Calculated properties

Rb4H3Cl (Pm-3m) by HSE06 (remark: doubtful: it includes the strain energy of another functional's geometry) => excess enthalpy over a mechanical mixture of Fm-3m RbCl and Fm-3m RbH 25.11 meV per atom